crystal; space group; functional; remark; formation energy [eV atom⁻¹]
SnZn2Te4; I-4, #82; DFT-HSE06; -; -0.42
Zn2Ni2LaMg; P-3m1, #164; DFT-PBEsol; -; -0.27
Pb3SnGe2Si2; C2, #5; PET-OMAD-S (machine-learned potential); -; 0.24
W3MoN8; P-6m2, #187; DFT-HSE06; -; -0.27
Rh2BaSb2; I4/mmm, #139; DFT-r2SCAN; -; -0.77
NiCo2Si6; P-3m1, #164; DFT-PBEsol; -; -0.57
CrB-type NbB; Cmcm, #63; r2SCAN-L; -; -0.79
Cd4HgSeTe4; I-4; TM; doubtful: it includes the strain energy of another functional's geometry; -0.31